## ordered Mg₀.₅Zn₀.₅CN₂(110) surface (I2₁2₁2₁)
DFT (r2SCAN) results
ionization potential (IP): 6.5 eV

## Mg₂PtSn₂O₈(100) surface (C2/m)
DFT (r2SCAN) results
ionization potential (IP): 5.9 eV